Computed values

Q: What does DFT-r2SCAN give for a (10-11)-oriented rhombohedral Ba4TiRu3O12 surface (R-3m) (Ba-terminated, with O beneath, from the bulk band edges)?
A: The CBM depth below vacuum is 2.89 eV.